{"compound": "(101̄0) surface of GaN, capped with one NH₂ per top-layer Ga and one H per top-layer N, in which 4.1 NH₂ per nm² have been replaced by Br", "system": "removal of one surface atom as GaBr3(g), simulation cell with a 0.99 nm² cross-section parallel to the surface", "method": "RPBE//r2SCAN+rVV10", "remark": "not checked against measurements; an upper bound", "energy cost of removal at the easiest site found, with any ligands abstracted from the surface [eV]": 6.28}
{"compound": "initially clean α-Al₂O₃(11̄02) surface with 6.6 O atoms per nm² each replaced by 2 Br", "system": "removal of one surface atom as AlBr3(g), simulation cell with a 1.22 nm² cross-section parallel to the surface", "method": "r2SCAN+rVV10", "remark": "not checked against measurements; a rebuilt layer, which a real surface needn't reach; an upper bound", "energy cost of removal at the easiest site found, with any ligands abstracted from the surface [eV]": 1.12}
{"compound": "Si(110):H, one H on each top Si atom, after substituting I for 7.2 H per nm²", "system": "removal of one surface atom as SiI2(g), simulation cell with a 1.25 nm² cross-section parallel to the surface", "method": "r2SCAN+rVV10", "remark": "not checked against measurements; a rebuilt layer, which a real surface needn't reach; an upper bound", "energy cost of removal at the easiest site found, with any ligands abstracted from the surface [eV]": 4.23}
{"compound": "AlN(0001), with OH on three in four of the top Al atoms and H2O on the rest, after adsorbing 8.0 HCl per nm²", "system": "removal of one surface atom as AlCl3(g), 1.00 nm² cell", "method": "RPBE//r2SCAN+rVV10", "remark": "not checked against measurements; a rebuilt layer, which a real surface needn't reach; an upper bound; the polar slab has an unscreened field; the starting surface has a lower form", "energy cost of removal at the easiest site found, with any ligands abstracted from the surface [eV]": 0.80}
{"compound": "initially clean W(110) after adsorption of 14.2 Br atoms per nm²", "system": "removal of one surface atom as WBr3(g), simulation cell with a 0.85 nm² cross-section parallel to the surface", "method": "RPBE//r2SCAN+rVV10", "remark": "not checked against measurements; a rebuilt layer, which a real surface needn't reach; an upper bound", "energy cost of removal at the easiest site found, with any ligands abstracted from the surface [eV]": -0.14}
{"compound": "F adsorbed on clean GaAs(110), coverage 8.9 nm⁻²", "system": "removal of one surface atom as AsF3(g), simulation cell with a 1.35 nm² cross-section parallel to the surface", "method": "r2SCAN+rVV10", "remark": "not checked against measurements; a rebuilt layer, which a real surface needn't reach; an upper bound", "energy cost of removal at the easiest site found, with any ligands abstracted from the surface [eV]": 3.61}
{"compound": "Ge(110), with one H on each top Ge atom, after replacing 0.7 H per nm² by Cl", "system": "removal of one surface atom as GeCl(g), 1.36 nm² cell", "method": "HSE06//r2SCAN+rVV10", "remark": "not checked against measurements; an upper bound", "energy cost of removal at the easiest site found, with any ligands abstracted from the surface [eV]": 4.36}
{"compound": "initially clean Ir(100) after adsorption of 20.4 Cl atoms per nm²", "system": "removal of one surface atom as IrCl3(g), simulation cell with a 1.18 nm² cross-section parallel to the surface", "method": "r2SCAN+rVV10", "remark": "not checked against measurements; a rebuilt layer, which a real surface needn't reach; an upper bound; r2SCAN+rVV10's magnetism here may be an artefact", "energy cost of removal at the easiest site found, with any ligands abstracted from the surface [eV]": 2.52}
{"compound": "initially bare CoSi2(111), ending in a Si-Co-Si trilayer, after adsorbing 0.9 Br per nm²", "system": "removal of one surface atom as Co(g), 1.10 nm² cell", "method": "rev-vdW-DF2//r2SCAN+rVV10", "remark": "not checked against measurements; an upper bound", "energy cost of removal at the easiest site found, with any ligands abstracted from the surface [eV]": 6.36}
{"compound": "4H-SiC(112̄0), originally bare, with an adsorbed HCl density of 11.2 nm⁻²", "system": "removal of one surface atom as SiCl4(g), simulation cell with a 1.07 nm² cross-section parallel to the surface", "method": "RPBE//r2SCAN+rVV10", "remark": "not checked against measurements; a rebuilt layer, which a real surface needn't reach; an upper bound", "energy cost of removal at the easiest site found, with any ligands abstracted from the surface [eV]": 1.08}
{"compound": "initially clean Au(100) after adsorption of 17.8 H atoms per nm²", "system": "removal of one surface atom as Au(g), simulation cell with a 1.34 nm² cross-section parallel to the surface", "method": "rev-vdW-DF2//r2SCAN+rVV10", "remark": "not checked against measurements; a rebuilt layer, which a real surface needn't reach; an upper bound", "energy cost of removal at the easiest site found, with any ligands abstracted from the surface [eV]": 3.55}
{"compound": "initially clean Al(100) after adsorption of 12.6 Br atoms per nm²", "system": "removal of one surface atom as AlBr(g), simulation cell with a 1.27 nm² cross-section parallel to the surface", "method": "RPBE//r2SCAN+rVV10", "remark": "not checked against measurements; a rebuilt layer, which a real surface needn't reach; an upper bound", "energy cost of removal at the easiest site found, with any ligands abstracted from the surface [eV]": 0.37}
{"compound": "α-quartz SiO2(10-10) with 7.6 vicinal silanols per nm², after replacing 5.3 OH per nm² by F", "system": "removal of one surface atom as SiF4(g), simulation cell with a 1.31 nm² cross-section parallel to the surface", "method": "HSE06//r2SCAN+rVV10", "remark": "not checked against measurements; an upper bound", "energy cost of removal at the easiest site found, with any ligands abstracted from the surface [eV]": 4.72}
{"compound": "O adsorbed on clean InP(110), coverage 16.3 nm⁻²", "system": "removal of one surface atom as PO(g), simulation cell with a 1.47 nm² cross-section parallel to the surface", "method": "r2SCAN+rVV10", "remark": "not checked against measurements; a rebuilt layer, which a real surface needn't reach; an upper bound", "energy cost of removal at the easiest site found, with any ligands abstracted from the surface [eV]": 6.14}
{"compound": "initially bare monoclinic HfO2(-111), after adsorbing 10.7 HCl per nm²", "system": "removal of one surface atom as HfCl4(g), 1.31 nm² cell", "method": "rev-vdW-DF2//r2SCAN+rVV10", "remark": "not checked against measurements; a rebuilt layer, which a real surface needn't reach; an upper bound", "energy cost of removal at the easiest site found, with any ligands abstracted from the surface [eV]": 1.29}
{"compound": "HF-dosed β-Si₃N₄(0001) with 6.0 nm⁻² NH₂ and 6.0 nm⁻² NH, at HF coverage 1.3 nm⁻²", "system": "removal of one surface atom as NH3(g), simulation cell with a 1.50 nm² cross-section parallel to the surface", "method": "HSE06//r2SCAN+rVV10", "remark": "not checked against measurements; an upper bound", "energy cost of removal at the easiest site found, with any ligands abstracted from the surface [eV]": 0.18}
{"compound": "diamond(100)-(2×1) surface with H on both atoms of every dimer, one each, following adsorption of 2.0 HF per nm²", "system": "removal of one surface atom as CF2(g), simulation cell with a 1.01 nm² cross-section parallel to the surface", "method": "rev-vdW-DF2//r2SCAN+rVV10", "remark": "not checked against measurements; a rebuilt layer, which a real surface needn't reach; an upper bound", "energy cost of removal at the easiest site found, with any ligands abstracted from the surface [eV]": 5.48}
{"compound": "rearranged bare C54-TiSi₂(001) carrying 11.5 adsorbed O per nm²", "system": "removal of one surface atom as TiO2(g), simulation cell with a 1.57 nm² cross-section parallel to the surface", "method": "RPBE//r2SCAN+rVV10", "remark": "not checked against measurements; a rebuilt layer, which a real surface needn't reach; an upper bound; r2SCAN+rVV10's magnetism here may be an artefact", "energy cost of removal at the easiest site found, with any ligands abstracted from the surface [eV]": 5.61}
{"compound": "initially clean m-WO₃(001) after O → 2 Cl exchange at 0.9 O sites per nm²", "system": "removal of one surface atom as WO2Cl2(g), simulation cell with a 1.08 nm² cross-section parallel to the surface", "method": "rev-vdW-DF2//r2SCAN+rVV10", "remark": "not checked against measurements; an upper bound", "energy cost of removal at the easiest site found, with any ligands abstracted from the surface [eV]": 3.49}
{"compound": "initially clean Nb(110) after adsorption of 13.0 O atoms per nm²", "system": "removal of one surface atom as Nb(g), simulation cell with a 0.92 nm² cross-section parallel to the surface", "method": "RPBE//r2SCAN+rVV10", "remark": "not checked against measurements; an upper bound", "energy cost of removal at the easiest site found, with any ligands abstracted from the surface [eV]": 6.19}
{"compound": "initially bare Ag(111), after adsorbing 27.8 H per nm²", "system": "removal of one surface atom as AgH(g), 0.86 nm² cell", "method": "r2SCAN+rVV10", "remark": "not checked against measurements; a rebuilt layer, which a real surface needn't reach; an upper bound", "energy cost of removal at the easiest site found, with any ligands abstracted from the surface [eV]": 3.41}
{"compound": "clean (001) surface of anatase TiO₂ with 7.0 O nm⁻² exchanged for Cl at a ratio of 2 Cl per O", "system": "removal of one surface atom as TiCl4(g), simulation cell with a 1.28 nm² cross-section parallel to the surface", "method": "r2SCAN+rVV10", "remark": "not checked against measurements; a rebuilt layer, which a real surface needn't reach; an upper bound; the starting surface has a lower form", "energy cost of removal at the easiest site found, with any ligands abstracted from the surface [eV]": 2.36}
{"compound": "initially clean Mo(100) after adsorption of 2.5 Br atoms per nm²", "system": "removal of one surface atom as Mo(g), simulation cell with a 0.79 nm² cross-section parallel to the surface", "method": "r2SCAN+rVV10", "remark": "not checked against measurements; an upper bound; r2SCAN+rVV10's magnetism here may be an artefact", "energy cost of removal at the easiest site found, with any ligands abstracted from the surface [eV]": 6.49}
{"compound": "previously adsorbate-free (110) face of rutile-structure GeO₂ loaded with 8.4 HF per square nanometer", "system": "removal of one surface atom as H2O(g), simulation cell with a 1.07 nm² cross-section parallel to the surface", "method": "HSE06//r2SCAN+rVV10", "remark": "not checked against measurements; an upper bound; sensitive to the slab's thickness", "energy cost of removal at the easiest site found, with any ligands abstracted from the surface [eV]": 0.81}